| Compound | Symmetry | System | Method | Mean nearest-neighbour distance [Å] | Separation of the film's two opposite outermost atomic planes [Å] | min. internuclear distance [Å] |
|---|---|---|---|---|---|---|
| (1 0 0)-oriented ordered In$_{0.4}$Al$_{0.6}$P$_{0.4}$As$_{0.6}$ surface | #5 | 9.1 Å thick layer | HSE | 2.460 | 8.666 | 2.342 |